Relaxed structures from a DFT study of a neutral In atom on Si's site in H-covered Si(001)-2×1

They can include metastable forms, forms that only their symmetry keeps from distorting, and reference structures, such as a clean host or a free molecule. Many lattices were held, and may come from another functional. Learned potentials proposed many of the starting structures, and made any amorphous part.

A slab (48 H, 1 In and 223 Si atoms, net moment 1 μB), relaxed in r2SCAN+rVV10 with the first 64 atoms held:
272
Lattice="15.3748 0 0 0 15.3748 0 0 0 32.5" pbc="T T F"
H 1.133 1.922 6
H 2.711 1.922 6
H 4.977 1.922 6
H 6.554 1.922 6
H 8.82 1.922 6
H 10.398 1.922 6
H 12.664 1.922 6
H 14.242 1.922 6
H 1.133 5.766 6
H 2.711 5.766 6
H 4.977 5.766 6
H 6.554 5.766 6
H 8.82 5.766 6
H 10.398 5.766 6
H 12.664 5.766 6
H 14.242 5.766 6
H 1.133 9.609 6
H 2.711 9.609 6
H 4.977 9.609 6
H 6.554 9.609 6
H 8.82 9.609 6
H 10.398 9.609 6
H 12.664 9.609 6
H 14.242 9.609 6
H 1.133 13.453 6
H 2.711 13.453 6
H 4.977 13.453 6
H 6.554 13.453 6
H 8.82 13.453 6
H 10.398 13.453 6
H 12.664 13.453 6
H 14.242 13.453 6
Si 0 1.922 6.968
Si 3.844 1.922 6.968
Si 7.687 1.922 6.968
Si 11.531 1.922 6.968
Si 0 5.766 6.968
Si 3.844 5.766 6.968
Si 7.687 5.766 6.968
Si 11.531 5.766 6.968
Si 0 9.609 6.968
Si 3.844 9.609 6.968
Si 7.687 9.609 6.968
Si 11.531 9.609 6.968
Si 0 13.453 6.968
Si 3.844 13.453 6.968
Si 7.687 13.453 6.968
Si 11.531 13.453 6.968
Si 0 0 8.327
Si 3.844 0 8.327
Si 7.687 0 8.327
Si 11.531 0 8.327
Si 0 3.844 8.327
Si 3.844 3.844 8.327
Si 7.687 3.844 8.327
Si 11.531 3.844 8.327
Si 0 7.687 8.327
Si 3.844 7.687 8.327
Si 7.687 7.687 8.327
Si 11.531 7.687 8.327
Si 0 11.531 8.327
Si 3.844 11.531 8.327
Si 7.687 11.531 8.327
Si 11.531 11.531 8.327
Si 5.765 -0.001 9.687
Si 1.922 3.843 9.681
Si 5.765 3.843 9.687
Si 9.609 3.842 9.681
Si 13.455 3.842 9.686
Si 1.922 7.687 9.681
Si 5.765 7.688 9.687
Si 9.609 7.687 9.681
Si 13.455 7.688 9.686
Si 1.92 11.535 9.677
Si 5.765 11.533 9.687
Si 9.608 11.532 9.68
Si 13.456 11.536 9.682
Si 1.921 15.372 9.678
Si 9.608 15.373 9.68
Si 13.456 15.368 9.682
Si 1.917 1.919 11.031
Si 5.765 1.92 11.047
Si 9.609 1.919 11.034
Si 13.461 1.913 11.035
Si 1.922 5.765 11.037
Si 5.766 5.765 11.047
Si 9.611 5.765 11.035
Si 13.455 5.765 11.045
Si 1.914 9.614 11.028
Si 5.764 9.611 11.046
Si 9.608 9.611 11.034
Si 13.46 9.617 11.035
Si 1.917 13.453 11.037
Si 5.762 13.453 11.049
Si 9.605 13.452 11.038
Si 13.448 13.452 11.049
Si 0.007 1.917 12.4
Si 3.832 1.912 12.392
Si 7.693 1.92 12.401
Si 11.537 1.905 12.379
Si 0.009 5.763 12.402
Si 3.841 5.766 12.404
Si 7.695 5.764 12.399
Si 11.529 5.764 12.397
Si 0.006 9.611 12.399
Si 3.828 9.624 12.387
Si 7.692 9.609 12.4
Si 11.536 9.624 12.379
Si 0.001 13.452 12.401
Si 3.831 13.455 12.4
Si 7.689 13.452 12.402
Si 11.519 13.452 12.402
Si 3.82 3.833 13.749
Si 11.538 3.819 13.726
Si 3.812 7.705 13.74
Si 11.535 7.709 13.726
Si 3.824 -0.001 13.762
Si 7.69 -0.001 13.763
Si 11.513 -0.001 13.759
Si 0.011 3.839 13.758
Si 7.705 3.844 13.758
Si 0.008 7.688 13.758
Si 7.702 7.685 13.756
Si 0.001 11.531 13.761
Si 3.822 11.535 13.759
Si 7.689 11.53 13.762
Si 11.512 11.53 13.759
Si 0.003 15.372 13.761
Si 5.756 -0.001 15.099
Si 9.601 0 15.144
Si 1.921 3.839 15.148
Si 5.763 3.822 15.087
Si 9.644 3.822 15.105
Si 13.453 3.838 15.092
Si 1.919 7.687 15.147
Si 5.752 7.715 15.074
Si 9.641 7.703 15.105
Si 13.45 7.687 15.092
Si 1.912 11.531 15.143
Si 5.753 11.534 15.097
Si 9.6 11.526 15.143
Si 13.443 11.529 15.096
Si 1.913 15.372 15.144
Si 13.444 15.372 15.097
Si 5.587 5.776 16.339
Si 13.442 1.919 16.446
Si 9.719 5.763 16.394
Si 13.465 5.762 16.441
Si 13.439 9.607 16.445
Si 13.441 13.45 16.447
Si 1.91 1.916 16.515
Si 5.755 1.914 16.46
Si 9.595 1.924 16.513
Si 1.895 5.763 16.515
Si 1.907 9.61 16.513
Si 5.748 9.619 16.454
Si 9.594 9.602 16.509
Si 1.91 13.451 16.514
Si 5.753 13.453 16.451
Si 9.596 13.45 16.51
Si 3.862 1.915 17.843
Si 11.551 1.915 17.834
Si 15.326 1.917 17.839
Si 11.584 5.759 17.816
Si 15.331 5.761 17.845
Si 3.86 9.61 17.842
Si 11.548 9.607 17.832
Si 15.324 9.607 17.838
Si 7.638 9.652 17.847
Si 3.864 13.45 17.841
Si 7.64 13.449 17.841
Si 11.55 13.449 17.836
Si 15.327 13.449 17.84
Si 7.643 1.87 17.856
Si 3.839 5.762 17.856
In 7.674 5.75 17.865
Si 3.877 3.83 19.208
Si 11.547 3.841 19.185
Si 15.305 3.836 19.2
Si 3.87 7.694 19.207
Si 11.545 7.68 19.181
Si 15.302 7.687 19.199
Si 3.873 11.53 19.203
Si 11.559 11.526 19.192
Si 15.307 11.527 19.198
Si 7.617 11.553 19.202
Si 7.62 15.343 19.205
Si 3.875 15.369 19.204
Si 11.56 15.37 19.194
Si 15.309 15.371 19.199
Si 7.584 3.692 19.295
Si 7.571 7.835 19.285
Si 1.902 3.835 20.46
Si 9.591 3.807 20.473
Si 1.897 7.687 20.46
Si 9.584 7.693 20.461
Si 1.901 11.527 20.459
Si 9.591 11.523 20.455
Si 1.903 15.369 20.46
Si 9.593 15.364 20.46
Si 13.422 3.836 20.646
Si 13.419 7.683 20.644
Si 13.429 11.525 20.648
Si 5.722 3.796 20.706
Si 5.717 7.718 20.703
Si 5.742 11.527 20.665
Si 5.743 15.367 20.667
Si 13.431 15.37 20.65
Si 1.904 1.913 21.786
Si 9.608 1.898 21.801
Si 1.897 5.761 21.775
Si 9.57 5.754 21.761
Si 1.899 9.609 21.785
Si 9.597 9.611 21.79
Si 1.895 13.448 21.78
Si 9.59 13.443 21.78
Si 13.427 1.916 22.049
Si 13.422 5.76 22.038
Si 13.424 9.604 22.045
Si 13.423 13.447 22.042
Si 5.719 1.892 22.1
Si 5.74 5.758 22.055
Si 5.716 9.627 22.095
Si 5.734 13.447 22.065
Si 0.086 1.915 23.274
Si 3.69 1.897 23.317
Si 7.782 1.907 23.287
Si 11.41 1.902 23.304
Si 0.082 5.76 23.269
Si 3.703 5.759 23.281
Si 7.776 5.757 23.279
Si 11.384 5.758 23.26
Si 0.082 9.604 23.275
Si 3.687 9.619 23.314
Si 7.778 9.605 23.283
Si 11.403 9.609 23.291
Si 0.076 13.447 23.27
Si 3.693 13.446 23.293
Si 7.78 13.445 23.281
Si 11.396 13.444 23.28
Si 0.684 3.84 24.493
Si 3.089 3.84 24.505
Si 8.387 3.835 24.498
Si 10.792 3.839 24.493
Si 0.683 7.68 24.493
Si 3.088 7.678 24.505
Si 8.385 7.68 24.496
Si 10.79 7.676 24.49
Si 0.666 11.53 24.499
Si 3.068 11.536 24.523
Si 8.389 11.525 24.503
Si 10.796 11.529 24.509
Si 0.667 15.364 24.499
Si 3.068 15.355 24.525
Si 8.392 15.362 24.507
Si 10.799 15.355 24.516
H 0.138 3.842 25.882
H 7.855 3.84 25.893
H 3.615 3.853 25.902
H 11.329 3.863 25.886
H 0.138 7.677 25.882
H 3.615 7.668 25.902
H 7.853 7.676 25.89
H 11.33 7.661 25.882
H 0.109 11.533 25.884
H 3.596 11.547 25.919
H 7.851 11.528 25.895
H 11.331 11.541 25.902
H 3.597 15.344 25.92
H 11.33 15.331 25.911
H 0.108 15.363 25.883
H 7.852 15.353 25.899

A slab (48 H, 1 In and 223 Si atoms, net moment 1 μB), relaxed in r2SCAN+rVV10 with the first 64 atoms held:
272
Lattice="15.3748 0 0 0 15.3748 0 0 0 32.5" pbc="T T F"
H 1.133 1.922 6
H 2.711 1.922 6
H 4.977 1.922 6
H 6.554 1.922 6
H 8.82 1.922 6
H 10.398 1.922 6
H 12.664 1.922 6
H 14.242 1.922 6
H 1.133 5.766 6
H 2.711 5.766 6
H 4.977 5.766 6
H 6.554 5.766 6
H 8.82 5.766 6
H 10.398 5.766 6
H 12.664 5.766 6
H 14.242 5.766 6
H 1.133 9.609 6
H 2.711 9.609 6
H 4.977 9.609 6
H 6.554 9.609 6
H 8.82 9.609 6
H 10.398 9.609 6
H 12.664 9.609 6
H 14.242 9.609 6
H 1.133 13.453 6
H 2.711 13.453 6
H 4.977 13.453 6
H 6.554 13.453 6
H 8.82 13.453 6
H 10.398 13.453 6
H 12.664 13.453 6
H 14.242 13.453 6
Si 0 1.922 6.968
Si 3.844 1.922 6.968
Si 7.687 1.922 6.968
Si 11.531 1.922 6.968
Si 0 5.766 6.968
Si 3.844 5.766 6.968
Si 7.687 5.766 6.968
Si 11.531 5.766 6.968
Si 0 9.609 6.968
Si 3.844 9.609 6.968
Si 7.687 9.609 6.968
Si 11.531 9.609 6.968
Si 0 13.453 6.968
Si 3.844 13.453 6.968
Si 7.687 13.453 6.968
Si 11.531 13.453 6.968
Si 0 0 8.327
Si 3.844 0 8.327
Si 7.687 0 8.327
Si 11.531 0 8.327
Si 0 3.844 8.327
Si 3.844 3.844 8.327
Si 7.687 3.844 8.327
Si 11.531 3.844 8.327
Si 0 7.687 8.327
Si 3.844 7.687 8.327
Si 7.687 7.687 8.327
Si 11.531 7.687 8.327
Si 0 11.531 8.327
Si 3.844 11.531 8.327
Si 7.687 11.531 8.327
Si 11.531 11.531 8.327
Si 1.923 0.002 9.681
Si 5.765 0.001 9.688
Si 9.612 -0.001 9.681
Si 13.454 0.001 9.688
Si 1.923 3.845 9.681
Si 5.754 3.829 9.671
Si 9.618 3.833 9.672
Si 13.452 3.846 9.689
Si 1.922 7.689 9.683
Si 5.768 7.687 9.69
Si 9.604 7.686 9.689
Si 13.452 7.688 9.69
Si 1.922 11.534 9.681
Si 5.755 11.548 9.672
Si 9.616 11.539 9.676
Si 13.452 11.531 9.689
Si 1.927 1.924 11.037
Si 9.616 1.918 11.039
Si 13.458 1.923 11.049
Si 5.754 5.738 11.02
Si 9.616 5.745 11.026
Si 1.922 5.766 11.038
Si 1.92 9.612 11.037
Si 5.752 9.635 11.021
Si 9.613 9.621 11.032
Si 1.927 13.455 11.037
Si 9.616 13.454 11.041
Si 13.458 13.454 11.049
Si 5.773 1.92 11.051
Si 13.449 5.767 11.053
Si 13.448 9.61 11.053
Si 5.772 13.456 11.052
Si 7.675 5.629 12.325
Si 7.669 9.756 12.33
Si 0.013 1.924 12.401
Si 3.844 1.922 12.4
Si 7.703 1.895 12.406
Si 11.532 1.923 12.403
Si 0.007 5.767 12.403
Si 3.84 5.76 12.398
Si 11.519 5.77 12.412
Si 0.006 9.612 12.403
Si 3.836 9.62 12.398
Si 11.52 9.608 12.414
Si 0.013 13.455 12.402
Si 3.843 13.458 12.401
Si 7.702 13.483 12.407
Si 11.532 13.455 12.403
Si 3.803 7.69 13.75
Si 0.02 0.002 13.762
Si 3.843 0.003 13.763
Si 7.711 0.002 13.77
Si 11.531 0.002 13.763
Si 0.021 3.845 13.762
Si 3.843 3.843 13.761
Si 7.715 3.799 13.753
Si 11.533 3.844 13.764
Si 0.021 7.689 13.761
In 7.755 7.682 13.77
Si 11.563 7.689 13.782
Si 0.019 11.534 13.762
Si 3.841 11.537 13.762
Si 11.532 11.535 13.765
Si 7.713 11.579 13.761
Si 1.932 0.003 15.144
Si 5.776 0.005 15.101
Si 9.625 0.003 15.15
Si 13.464 0.004 15.1
Si 1.933 3.843 15.143
Si 5.78 3.841 15.09
Si 13.466 3.846 15.1
Si 9.625 3.851 15.146
Si 1.91 7.691 15.148
Si 13.485 7.691 15.106
Si 1.931 11.538 15.144
Si 5.775 11.544 15.095
Si 9.625 11.531 15.149
Si 13.465 11.536 15.102
Si 5.608 7.7 15.197
Si 9.759 7.694 15.273
Si 1.936 1.924 16.514
Si 5.78 1.926 16.45
Si 9.63 1.928 16.514
Si 13.468 1.925 16.451
Si 1.944 5.765 16.511
Si 5.785 5.751 16.46
Si 13.476 5.765 16.454
Si 1.942 9.616 16.512
Si 5.776 9.636 16.468
Si 13.474 9.616 16.454
Si 1.936 13.457 16.514
Si 5.779 13.459 16.452
Si 9.629 13.453 16.515
Si 13.468 13.457 16.451
Si 9.674 5.748 16.553
Si 9.673 9.634 16.557
Si 3.893 1.925 17.84
Si 7.672 1.927 17.837
Si 11.586 1.926 17.846
Si 15.357 1.925 17.841
Si 7.686 5.773 17.838
Si 15.363 5.766 17.842
Si 7.683 9.612 17.839
Si 15.361 9.618 17.843
Si 3.891 13.461 17.842
Si 7.671 13.457 17.838
Si 11.585 13.458 17.847
Si 15.356 13.459 17.841
Si 11.612 5.744 17.878
Si 3.89 5.758 17.853
Si 3.884 9.631 17.861
Si 11.61 9.642 17.881
Si 3.911 0.006 19.201
Si 7.66 0.005 19.196
Si 11.602 0.004 19.203
Si 15.344 0.005 19.201
Si 3.911 3.837 19.209
Si 7.663 3.849 19.195
Si 11.621 3.83 19.227
Si 15.349 3.845 19.202
Si 3.92 7.692 19.196
Si 7.664 7.692 19.198
Si 11.61 7.692 19.204
Si 15.35 7.692 19.196
Si 3.907 11.55 19.214
Si 7.661 11.535 19.196
Si 15.348 11.541 19.203
Si 11.621 11.555 19.23
Si 1.941 0.005 20.458
Si 9.629 0.004 20.456
Si 1.94 3.844 20.463
Si 9.633 3.845 20.457
Si 1.945 7.692 20.454
Si 9.635 7.691 20.456
Si 1.937 11.542 20.467
Si 9.632 11.537 20.459
Si 5.788 0.006 20.653
Si 13.475 0.006 20.662
Si 5.792 3.848 20.654
Si 13.488 3.838 20.676
Si 5.792 7.692 20.654
Si 13.479 7.693 20.661
Si 5.79 11.538 20.656
Si 13.488 11.55 20.678
Si 1.943 1.923 21.784
Si 9.632 1.925 21.778
Si 1.947 5.77 21.776
Si 9.634 5.768 21.775
Si 1.947 9.614 21.777
Si 9.634 9.613 21.775
Si 1.942 13.464 21.786
Si 9.631 13.458 21.779
Si 5.792 1.927 22.049
Si 5.791 5.77 22.049
Si 5.791 9.615 22.049
Si 13.484 1.92 22.069
Si 13.482 5.77 22.057
Si 13.482 9.616 22.056
Si 5.791 13.459 22.05
Si 13.484 13.468 22.07
Si 0.143 1.923 23.295
Si 3.758 1.928 23.277
Si 7.824 1.926 23.279
Si 11.441 1.925 23.282
Si 0.142 5.772 23.282
Si 3.757 5.772 23.276
Si 7.826 5.77 23.276
Si 11.442 5.77 23.278
Si 0.141 9.615 23.282
Si 3.757 9.616 23.276
Si 7.825 9.614 23.276
Si 11.442 9.615 23.278
Si 0.142 13.467 23.297
Si 3.758 13.46 23.278
Si 7.824 13.459 23.28
Si 11.44 13.46 23.282
Si 0.759 0.008 24.517
Si 3.162 0.008 24.501
Si 8.425 0.005 24.501
Si 10.83 0.005 24.501
Si 8.429 3.849 24.497
Si 10.834 3.849 24.497
Si 0.749 3.852 24.501
Si 3.153 3.851 24.495
Si 0.749 7.694 24.5
Si 3.153 7.694 24.495
Si 8.43 7.692 24.495
Si 10.834 7.693 24.495
Si 0.749 11.537 24.501
Si 3.153 11.538 24.495
Si 8.429 11.535 24.496
Si 10.833 11.536 24.497
H 0.227 0.009 25.912
H 3.71 0.008 25.889
H 7.887 0.006 25.893
H 11.367 0.005 25.894
H 0.216 3.857 25.895
H 3.693 3.851 25.887
H 7.892 3.85 25.889
H 11.369 3.85 25.891
H 0.214 7.693 25.893
H 3.693 7.694 25.886
H 7.892 7.692 25.887
H 11.37 7.693 25.889
H 0.216 11.53 25.895
H 3.693 11.537 25.887
H 7.891 11.534 25.889
H 11.369 11.535 25.89

A slab (47 H, 1 In and 223 Si atoms), relaxed in r2SCAN+rVV10 with the first 64 atoms held:
271
Lattice="15.3748 0 0 0 15.3748 0 0 0 32.5" pbc="T T F"
H 1.133 1.922 6
H 2.711 1.922 6
H 4.977 1.922 6
H 6.554 1.922 6
H 8.82 1.922 6
H 10.398 1.922 6
H 12.664 1.922 6
H 14.242 1.922 6
H 1.133 5.766 6
H 2.711 5.766 6
H 4.977 5.766 6
H 6.554 5.766 6
H 8.82 5.766 6
H 10.398 5.766 6
H 12.664 5.766 6
H 14.242 5.766 6
H 1.133 9.609 6
H 2.711 9.609 6
H 4.977 9.609 6
H 6.554 9.609 6
H 8.82 9.609 6
H 10.398 9.609 6
H 12.664 9.609 6
H 14.242 9.609 6
H 1.133 13.453 6
H 2.711 13.453 6
H 4.977 13.453 6
H 6.554 13.453 6
H 8.82 13.453 6
H 10.398 13.453 6
H 12.664 13.453 6
H 14.242 13.453 6
Si 0 1.922 6.968
Si 3.844 1.922 6.968
Si 7.687 1.922 6.968
Si 11.531 1.922 6.968
Si 0 5.766 6.968
Si 3.844 5.766 6.968
Si 7.687 5.766 6.968
Si 11.531 5.766 6.968
Si 0 9.609 6.968
Si 3.844 9.609 6.968
Si 7.687 9.609 6.968
Si 11.531 9.609 6.968
Si 0 13.453 6.968
Si 3.844 13.453 6.968
Si 7.687 13.453 6.968
Si 11.531 13.453 6.968
Si 0 0 8.327
Si 3.844 0 8.327
Si 7.687 0 8.327
Si 11.531 0 8.327
Si 0 3.844 8.327
Si 3.844 3.844 8.327
Si 7.687 3.844 8.327
Si 11.531 3.844 8.327
Si 0 7.687 8.327
Si 3.844 7.687 8.327
Si 7.687 7.687 8.327
Si 11.531 7.687 8.327
Si 0 11.531 8.327
Si 3.844 11.531 8.327
Si 7.687 11.531 8.327
Si 11.531 11.531 8.327
Si 1.922 0 9.681
Si 5.766 0 9.686
Si 9.609 0 9.68
Si 13.453 0 9.686
Si 1.922 3.844 9.68
Si 5.766 3.844 9.685
Si 9.609 3.844 9.679
Si 13.452 3.844 9.685
Si 1.922 7.687 9.679
Si 5.766 7.687 9.686
Si 9.609 7.688 9.679
Si 13.453 7.688 9.685
Si 1.922 11.531 9.68
Si 5.766 11.531 9.685
Si 9.609 11.531 9.679
Si 13.452 11.531 9.685
Si 1.922 1.922 11.035
Si 5.766 1.923 11.044
Si 9.609 1.923 11.033
Si 13.451 1.923 11.044
Si 1.922 5.766 11.034
Si 5.766 5.766 11.045
Si 9.609 5.766 11.033
Si 13.452 5.766 11.044
Si 1.922 9.609 11.033
Si 5.766 9.609 11.045
Si 9.609 9.609 11.033
Si 13.452 9.609 11.044
Si 1.922 13.452 11.035
Si 5.766 13.452 11.044
Si 9.609 13.453 11.033
Si 13.452 13.452 11.044
Si 0.004 1.924 12.396
Si 3.839 1.923 12.396
Si 7.695 1.923 12.396
Si 11.523 1.924 12.396
Si 0.006 5.766 12.395
Si 3.837 5.766 12.396
Si 7.695 5.766 12.396
Si 11.523 5.767 12.396
Si 0.006 9.608 12.395
Si 3.838 9.609 12.396
Si 7.695 9.609 12.396
Si 11.523 9.609 12.396
Si 0.005 13.451 12.396
Si 3.839 13.452 12.396
Si 7.695 13.452 12.396
Si 11.523 13.452 12.396
Si 0.005 0 13.749
Si 3.837 0 13.752
Si 7.699 0 13.752
Si 11.519 0.001 13.752
Si 0.008 3.846 13.754
Si 3.834 3.845 13.754
Si 7.699 3.845 13.755
Si 11.519 3.846 13.754
Si 0.009 7.687 13.754
Si 3.835 7.688 13.754
Si 7.699 7.687 13.755
Si 11.519 7.688 13.755
Si 0.009 11.528 13.755
Si 3.835 11.53 13.754
Si 7.699 11.53 13.755
Si 11.519 11.53 13.755
Si 1.919 0 15.121
Si 5.77 0 15.091
Si 9.608 0 15.133
Si 13.449 0 15.089
Si 1.922 3.846 15.131
Si 5.767 3.846 15.09
Si 9.609 3.847 15.136
Si 13.45 3.848 15.091
Si 1.922 7.688 15.131
Si 5.767 7.688 15.091
Si 9.609 7.688 15.137
Si 13.451 7.688 15.091
Si 1.922 11.529 15.132
Si 5.767 11.53 15.091
Si 9.609 11.529 15.137
Si 13.45 11.528 15.091
Si 5.769 1.924 16.439
Si 13.45 1.924 16.436
Si 5.767 5.767 16.441
Si 13.447 5.769 16.444
Si 5.767 9.608 16.442
Si 13.448 9.606 16.444
Si 5.769 13.451 16.439
Si 13.45 13.451 16.436
Si 1.919 1.918 16.488
Si 9.609 1.923 16.499
Si 1.922 5.768 16.5
Si 9.608 5.767 16.506
Si 1.923 9.608 16.5
Si 9.608 9.608 16.507
Si 1.92 13.457 16.488
Si 9.609 13.453 16.5
Si 3.871 1.916 17.812
Si 7.658 1.927 17.831
Si 11.562 1.926 17.826
Si 15.343 1.919 17.817
Si 3.877 5.767 17.828
Si 7.654 5.768 17.835
Si 11.559 5.772 17.839
Si 15.341 5.767 17.825
Si 3.877 9.607 17.828
Si 7.654 9.607 17.835
Si 11.559 9.604 17.839
Si 15.341 9.61 17.825
Si 7.658 13.449 17.832
Si 11.562 13.45 17.826
Si 3.871 13.458 17.813
Si 15.343 13.457 17.817
Si 3.889 0 19.176
Si 7.64 0 19.183
Si 11.585 0.001 19.176
Si 15.328 0.001 19.178
Si 3.882 3.834 19.168
Si 7.645 3.849 19.196
Si 11.574 3.847 19.189
Si 15.33 3.839 19.173
Si 3.894 7.687 19.193
Si 7.639 7.688 19.199
Si 11.562 7.688 19.213
Si 15.322 7.688 19.184
Si 3.882 11.541 19.168
Si 7.646 11.526 19.196
Si 11.575 11.529 19.189
Si 15.331 11.538 19.173
Si 1.922 0 20.437
Si 9.616 0.001 20.428
Si 1.92 3.84 20.435
Si 1.917 7.687 20.442
Si 1.92 11.535 20.436
Si 9.614 3.859 20.468
Si 9.59 7.688 20.488
Si 9.615 11.517 20.468
Si 5.76 0 20.631
Si 13.456 0.001 20.632
Si 5.749 3.829 20.619
Si 13.46 3.834 20.624
Si 13.452 7.688 20.645
Si 5.749 11.546 20.619
Si 13.461 11.542 20.624
Si 5.768 7.688 20.656
Si 1.922 1.921 21.758
Si 9.616 1.916 21.756
Si 1.914 5.761 21.756
Si 9.593 5.774 21.829
Si 1.915 9.613 21.756
Si 9.594 9.603 21.829
Si 1.922 13.454 21.758
Si 9.617 13.461 21.756
Si 5.761 1.917 22.029
Si 13.456 1.92 22.027
Si 5.737 5.734 22.017
Si 13.462 5.746 22.018
Si 5.737 9.641 22.017
Si 13.462 9.63 22.019
Si 5.762 13.458 22.029
Si 13.457 13.456 22.027
Si 7.803 1.881 23.246
Si 7.803 13.495 23.246
Si 0.112 1.92 23.258
Si 3.729 1.92 23.262
Si 11.424 1.917 23.256
Si 7.72 5.615 23.282
Si 0.109 5.759 23.258
Si 3.718 5.758 23.257
Si 11.46 5.763 23.288
Si 0.11 9.615 23.258
Si 3.718 9.617 23.257
Si 11.461 9.613 23.288
Si 7.72 9.761 23.282
Si 0.113 13.454 23.258
Si 3.729 13.455 23.261
Si 11.425 13.459 23.256
Si 0.717 0 24.478
Si 3.121 0 24.48
Si 8.413 0.001 24.478
Si 10.817 0.001 24.48
Si 0.713 3.84 24.48
Si 3.117 3.84 24.481
Si 8.413 3.753 24.484
Si 10.819 3.831 24.485
Si 0.713 7.687 24.47
Si 3.12 7.687 24.468
In 8.556 7.688 24.472
Si 0.714 11.534 24.48
Si 3.118 11.535 24.481
Si 10.82 11.545 24.485
Si 8.414 11.623 24.485
Si 11.151 7.688 24.595
H 0.178 -0.001 25.87
H 3.657 -0.001 25.873
H 7.867 0 25.867
H 11.356 0.001 25.873
H 7.879 3.744 25.878
H 0.173 3.838 25.871
H 3.656 3.843 25.873
H 11.345 3.805 25.882
H 0.182 7.687 25.864
H 3.654 7.687 25.862
H 11.89 7.689 25.889
H 0.174 11.536 25.872
H 3.658 11.531 25.873
H 7.881 11.632 25.879
H 11.346 11.571 25.883
